Compound	Functional	Interface energy [J/m²]
Ti<sub>3</sub>Au on a β-Ga<sub>2</sub>O<sub>3</sub> (001) substrate	DFT (r2SCAN)	-3.03